Calculated properties

A neutral Pd vacancy in Mg10LaPd2 (P-1) (26-atom cell, from the pure elements) was studied in AM05 (remark: doubtful: it includes the strain energy of another functional's geometry), where its ΔEf equals 2.4 eV. A neutral hydrogen interstitial defect in Mo2W2STe7 (P1, No. 1) (relative to the pure elements, supercell of 24 atoms) was studied in LDA (remark: doubtful: it includes the strain energy of another functional's geometry), where its ΔEf equals 0.0 eV. Neutral antisite sodium on the potassium sublattice (next to 4 As, 3 K, 3 Na and 1 Rb) in Na2K3RbAs2 (P3m1, No. 156) (relative to the pure elements, supercell of 32 atoms) was studied in PBEsol, where its ΔEf equals 0.1 eV. Within LDA, neutral antisite vanadium on the titanium sublattice (site 1 of 2) in VTi3N4 (Cmmm, No. 65) (relative to the pure elements, supercell of 32 atoms) (remark: doubtful: it includes the strain energy of another functional's geometry) is found to have a ΔEf of 1.7 eV. A neutral vacancy on the sulfur sublattice (6-fold site) in AgLaBaS3 (P21/m, No. 11) (relative to the pure elements, supercell of 24 atoms) was studied in r2SCAN+D3(BJ), where its ΔEf equals 3.9 eV. Within SOGGA, a neutral In-on-Sb antisite (site 7 of 7) in InGa6Sb7 (P1) (28-atom cell, from the pure elements) (remark: doubtful: it includes the strain energy of another functional's geometry) is found to have a ΔEf of 1.3 eV. Within r2SCAN+D3(BJ)-ATM, a neutral hydrogen interstitial defect in AgPd12Mg3 (P4/mmm, No. 123) (relative to the pure elements, supercell of 32 atoms) is found to have a ΔEf of -0.3 eV. A neutral boron interstitial defect in RhRuSr2Si2 (P-4m2, No. 115) (relative to the pure elements, supercell of 24 atoms) was studied in HSE06 (remark: doubtful: it includes the strain energy of another functional's geometry), where its ΔEf equals 1.2 eV. A neutral vacancy on the gallium sublattice (site 2 of 5) in ordered Ga0.875Al0.125Sb (Pmm2, No. 25) (relative to the pure elements, supercell of 32 atoms) was studied in PBEsol, where its ΔEf equals 1.9 eV. Within MACE-MPA-0 (machine-learned potential), neutral interstitial tellurium in ordered PtSe1.8Te0.2 (P3m1, No. 156) (relative to the pure elements, supercell of 45 atoms) (remark: doubtful: it includes the strain energy of another functional's geometry) is found to have a ΔEf of 2.7 eV. Within r2SCAN, neutral interstitial barium in CoBaSi (P4/nmm, No. 129) (relative to the pure elements, supercell of 24 atoms) (remark: doubtful) is found to have a ΔEf of 2.2 eV. Neutral antisite yttrium on the tin sublattice in Sn2AlY (P4/mmm, No. 123) (relative to the pure elements, supercell of 32 atoms) was studied in AM05 (remark: doubtful: it includes the strain energy of another functional's geometry), where its ΔEf equals -0.2 eV. A neutral Mg-on-Ge antisite in MgGeP2O8 (C2/m) (48-atom cell, from the pure elements) was studied in HSE06 (remark: doubtful: it includes the strain energy of another functional's geometry), where its ΔEf equals 1.5 eV. Within PBEsol, a neutral C vacancy (site 1 of 2) in HfTi7C2N2 (Pmm2) (36-atom cell, from the pure elements) is found to have a ΔEf of 2.7 eV. A neutral lithium interstitial defect in LuF3 (Pm-3m, No. 221) (lutetium-rich, 32 atoms/cell) was studied in r2SCAN+D3(BJ) (remark: doubtful: it includes the strain energy of another functional's geometry), where its ΔEf equals 0.8 eV. Within r2SCAN, a neutral vacancy on the hafnium sublattice (15-fold site) in Mo5Hf5Ge6 (P321, No. 150) (relative to the pure elements, supercell of 32 atoms) is found to have a ΔEf of 2.6 eV. A neutral Si vacancy in Y3NiGa3Si2 (P31m) (27-atom cell, from the pure elements) was studied in r2SCAN, where its ΔEf equals 1.2 eV. A neutral vacancy on the fluorine sublattice (site 1 of 3) in Cu4AgF8 (C2/m, No. 12) (relative to the pure elements, supercell of 26 atoms) was studied in r2SCAN, where its ΔEf equals 3.3 eV. Neutral antisite ruthenium on the tungsten sublattice in RuWTi2 (P4/mmm, No. 123) (relative to the pure elements, supercell of 32 atoms) was studied in r2SCAN+D3(BJ), where its ΔEf equals -1.7 eV. Within PET-OMat-S+D3(BJ) (machine-learned potential), a neutral vacancy on the tellurium sublattice (next to 1 Bi and 2 Sb) in Bi3SbS2Te4 (P1, No. 1) (relative to the pure elements, supercell of 30 atoms) is found to have a ΔEf of 1.6 eV. A neutral vacancy on the tin sublattice in ordered Sn0.25Si0.75 (Cm, No. 8) (tin-rich, 40 atoms/cell) was studied in HSE06 (remark: doubtful: it includes the strain energy of another functional's geometry), where its ΔEf equals 2.6 eV. A neutral vacancy on the tin sublattice in Sn2Zn3MgO8 (C2/m, No. 12) (relative to the pure elements, supercell of 28 atoms) was studied in HSE06 (remark: doubtful: it includes the strain energy of another functional's geometry), where its ΔEf equals 11.1 eV. Within PBEsol, neutral antisite tin on the copper sublattice in SnZn8Cu4 (C2/m, No. 12) (relative to the pure elements, supercell of 26 atoms) is found to have a ΔEf of 1.7 eV. Within LDA, neutral antisite germanium on the silicon sublattice (site 1 of 3) in GeSi5 (P2/c, No. 13) (germanium-rich, 48 atoms/cell) (remark: doubtful: it includes the strain energy of another functional's geometry) is found to have a ΔEf of 0.0 eV.